DFT-r2SCAN gives intermetallic La$_{4}$Au$_{3}$Zn (space group Pmm2) a formation energy from the elements of -0.74 eV per atom.

DFT-HSE06 predicts that a nanosheet of NpSO$_{5}$ (+2.4% biaxial strain in its plane) has a calculated bandgap energy of 2.97 eV.